1. PaPS (P2_1/c): r²SCAN+rVV10 magnetic moment 0.00 μB per atom
2. LiNbWO6 (P-421m): r²SCAN+D4 magnetic moment 0.00 μB per atom
3. Ca(OH)F (P2_13): r²SCAN magnetic moment 0.00 μB per atom
4. Ba5Zn44P10 (Cmmm): r²SCAN magnetic moment 0.00 μB per atom
5. YCuW2O8 (P-1): r²SCAN+rVV10 magnetic moment 0.00 μB per atom
6. Ni4PdInP (P4/mmm): r²SCAN magnetic moment 0.00 μB per atom
7. tin diiodide (Pmmn): rev-vdW-DF2 magnetic moment 0.00 μB per atom
8. Ca2Rh (Fm-3m): r²SCAN magnetic moment 0.00 μB per atom
9. SrRh2Sb2 (I4/mmm): r²SCAN+rVV10 (remark: the magnetic order is undecided) magnetic moment 0.19 μB per atom
10. Ba2Nb5O9 (P4/mmm): r²SCAN magnetic moment 0.00 μB per atom
11. LiScS2 (R-3m): HSE magnetic moment 0.00 μB per atom
12. CaCu5-type YFe5 (P6/mmm): r²SCAN magnetic moment 2.03 μB per atom
13. CaIr3BeB (P-6m2): r²SCAN magnetic moment 0.00 μB per atom
14. ThSe (Fm-3m): r²SCAN+rVV10 magnetic moment 0.00 μB per atom
15. Ca5Sb2O2 (I4/mmm): HSE magnetic moment 0.00 μB per atom
16. LiAu2Bi (Cmcm): r²SCAN magnetic moment 0.00 μB per atom
17. BaCa3Zr4O12 (Im-3): r²SCAN magnetic moment 0.00 μB per atom
18. hexagonal lanthanum oxysulfide: r²SCAN+rVV10 magnetic moment 0.00 μB per atom
19. NbRhGe (Pnma): r²SCAN magnetic moment 0.00 μB per atom
20. orthorhombic perovskite neodymium scandate: r²SCAN (remark: 4f moments left out) magnetic moment 0.00 μB per atom
21. Na2ZnSb4 (I-42d): GGA-PBE magnetic moment 0.00 μB per atom
22. Li2VO3 (Imm2): r²SCAN+U magnetic moment 0.00 μB per atom
23. Cs9Au2 (R-3): r²SCAN magnetic moment 0.00 μB per atom
24. Li5InS2 (P4/nmm): r²SCAN+rVV10 magnetic moment 0.00 μB per atom
25. Sr6HgIn4 (P4/mmm): r²SCAN magnetic moment 0.00 μB per atom
26. Pd5AgP (P4/mmm): r²SCAN magnetic moment 0.00 μB per atom
27. Pt3Al5Si (C2/c): r²SCAN magnetic moment 0.00 μB per atom
28. CdGa6Al (Pm): r²SCAN+rVV10 magnetic moment 0.00 μB per atom
29. W2B7 (P6_3/mmc): r²SCAN magnetic moment 0.00 μB per atom
30. rubidium azide (C2/m): r²SCAN+rVV10 magnetic moment 0.00 μB per atom
31. In2HfS5 (P-3m1): r²SCAN+rVV10 magnetic moment 0.00 μB per atom
32. antifluorite disodium sulfide (Fm-3m): r²SCAN+rVV10 magnetic moment 0.00 μB per atom